Simulation summary

formula; symmetry; functional; shear modulus [GPa]; E [GPa]
Li4Sc3Zr7Ir8Cu3Sn6Sb4; Cm; DFT (r2SCAN); 67; 173
Hf3SmCaN5; R3m, No. 160; DFT (r2SCAN); 153; 368
L12 Ir3V; -; DFT (r2SCAN); 234; 574
Ni3Co3Ti2; Pmmm, No. 47; DFT (r2SCAN); 110; 278
Y4Rh3O6H2Se2S2; P-3m1, No. 164; r2SCAN+D4; 41; 108
Ti9GeO20; I-4, No. 82; r2SCAN+U; 65; 176
VP2O6; C2/c; r2SCAN+U; 41; 102
chalcopyrite BeGeAs2; -; DFT (r2SCAN); 58; 140